Sc6SbSe3 (P2_1/m, No. 11); r²SCAN (remark: metallic, and in good metals electrons carry most of the heat); Pugh's ratio B/G 2.07; P-wave velocity VP 4.95 km s⁻¹; transverse speed of sound 2.69 km s⁻¹; Debye sound velocity vD 3.00 km s⁻¹; TD 317 K; minimum lattice thermal conductivity κ_min 0.72 W m-1 K-1